crystal  case  functional  remark  Bader charge on Zr in the ground state [e]  Bader atomic charge q(Zr) in the core-hole final state, hole charge counted [e]
bare monoclinic ZrO2(-111)  surface Zr atom (bonded to 6 O, and to Cl of the adsorbate; 0.9 Å below the adsorbate-free surface's top heavy atom) beside the adsorbed product of the step MoO2Cl2 → MoO2Cl* + Cl*, coverage 0.75 per nm²  r2SCAN on r2SCAN+rVV10 geometries  the product may have lower forms  2.65  2.68